At the DFT-HSE06 level, Al5AsSb4 (Imm2) shows a calculated lowest direct bandgap of 1.585 eV.
According to DFT-HSE06, rhombohedral CdBe2Zn2Se5 (R3m, rhombohedral) has a calculated lowest direct bandgap of 2.414 eV and a directionally averaged hole effective mass (harmonic mean) of 0.489 m0.